Compound & Case & Theory & Remark & Result \\
\hline
Ni dissolved interstitially in amorphous silicon nitride SiN:H with 20% H & q = +2 e, Fermi level in mid-gap, arithmetic mean over the global-minimum sites of the cells & DD-PBE0 on r2SCAN geometries & not checked against measurements; the glass is a bond-switching model; the guest binds to a flaw of the glass in some cells & dissolution energy with respect to a free Ni atom -1.40 eV \\
w-Al$_{0.875}$Sc$_{0.125}$N with a 180° domain wall on (11$\bar{2}$0) & armchair inversion domain boundary, single random configuration of 240 sites & r2SCAN on r2SCAN+rVV10 geometries & not checked against measurements & γ$_{DW}$ 254 mJ/m²; mean energy barrier for one-step propagation of a planar domain wall 270 mJ/m² \\
Si,C-codoped wurtzite AlN with 4.17% of the cation sites occupied by Si and 4.17% of the anion sites by C & fully relaxed, single Al$_{46}$Si$_{2}$C$_{2}$N$_{46}$ SQS, single domain & GGA-PBEsol & not checked against measurements & piezoelectric coefficient e$_{33}$ 1.60 C/m²; piezoelectric coefficient e$_{31}$ -0.63 C/m²; piezoelectric coefficient e$_{15}$ -0.33 C/m²; effective piezoelectric stress coefficient e$_{31}$,f of a clamped film -1.11 C/m² \\
monoclinic HfO2(010) between W(110) electrodes & mean line of the regular O atoms 3 to 5.5 Å from the metal in the monoclinic HfO2(010) in a stack & PBEsol ΔSCF on r2SCAN geometries & one small model of the interface; the oxide's binding energies are probably too high & O 1s CEBE (zero at E$_{F}$, scale calibrated to one measured line) 531.07 eV \\